First-principles data

Within ωB97M(2)//PBE0-D3(BJ), the gas-phase reaction MoFCl5 → MoCl5 + F is found to have a bond dissociation energy at 298 K (as an enthalpy) of 274.4 kJ mol⁻¹.
the gas-phase reaction AsH2(OSiMe3) → AsH2 + OSiMe3 was studied in PBE0-D3(BJ) (remark: not checked against measurements), where its bond dissociation energy at 298 K (as an enthalpy) equals 321.9 kJ mol⁻¹ and its reaction entropy at 298 K and 1 bar equals 162 J/(mol K).